Simulation summary

[HSE] alpha-Al2O3 [R-3c], Mg on Al's site next to Si on Al's site, charge +1, spin 1/2, about C1 symmetry, nucleus: O with 3 Al at 1.85 to 1.92 Å and 1 Mg at 2.09 Å, 2.68 Å from the atom with the most spin: p contribution to the site's PAW-sphere spin magnetisation = 0.022 electrons